Simulation summary

## HfZrPtS6 [Cm]
rVV10 results
formation energy: -1.24 eV atom⁻¹

## LaRhPtSi2 [P4/nmm]
vdW-DF2 results
formation energy: -0.92 eV atom⁻¹

## ordered AsSe1.5S0.5 [Cm]
LDA results
remark: doubtful: it includes the strain energy of another functional's geometry
formation energy: -0.08 eV atom⁻¹

## ZnLuAlTe4 [I-4]
LDA results
formation energy: -0.54 eV atom⁻¹

## Ca2CrP3 [P-1]
r2SCAN results
formation energy: -0.85 eV atom⁻¹

## PdCo2PtGe2 [P3m1]
PBEsol results
formation energy: -0.24 eV atom⁻¹

## Ca2CuFeO3Se [P4/nmm]
r2SCAN results
remark: doubtful: it includes the strain energy of another functional's geometry
formation energy: -2.05 eV atom⁻¹

## Sc6AsP4Bi [C2/m]
MACE-MPA-0 (machine-learned potential) results
formation energy: -1.28 eV atom⁻¹

## CuInSn [F-43m]
MS-PBEl results
formation energy: -0.05 eV atom⁻¹

## Ru4CoCu3Al8 [Amm2]
PET-OMat-S (machine-learned potential) results
formation energy: -0.52 eV atom⁻¹

## Cr3MnO8 [Cm]
PBEsol results
formation energy: -1.82 eV atom⁻¹

## Mg6NiGa2 [P-62m]
PBEsol results
formation energy: -0.14 eV atom⁻¹

## W2RuPt9 [P4/mmm]
LDA results
formation energy: -0.07 eV atom⁻¹

## HfZr5N6 [P-62m]
SevenNet-0 (machine-learned potential) results
formation energy: -1.43 eV atom⁻¹

## BaAuP [P-6m2]
r2SCAN results
formation energy: -1.04 eV atom⁻¹

## Sr4CuAuBi2 [P4/mmm]
r2SCAN results
formation energy: -0.77 eV atom⁻¹

## CuAg3Au3In5 [P3m1]
WC results
remark: doubtful: it includes the strain energy of another functional's geometry
formation energy: 0.02 eV atom⁻¹

## Ni3AuC [Pm-3m]
RPA@PBEsol results
remark: doubtful: it includes the strain energy of another functional's geometry
formation energy: 0.10 eV atom⁻¹

## MnSn2 (manganese distannide) [I4/mcm]
LDA results
formation energy: 0.00 eV atom⁻¹
measured: formation enthalpy -27.4 kJ/mol (tetragonal, 298 K)

## Ti6Ga2S [Fm-3m]
PBEsol results
formation energy: -0.56 eV atom⁻¹

## Mo3Ge [P63/mmc]
HSE06 results
formation energy: 0.02 eV atom⁻¹
measured: Mo3Ge (Pm-3n): formation enthalpy -21 kJ/mol

## Mg2Hg2S3Se [Cmm2]
PBEsol results
formation energy: -0.76 eV atom⁻¹

## Mn2Fe2PdNi3 [C2/m]
PET-OMat-S (machine-learned potential) results
formation energy: -0.01 eV atom⁻¹

## ScGe3 [P63/mmc]
PET-OMat-S (machine-learned potential) results
formation energy: -0.26 eV atom⁻¹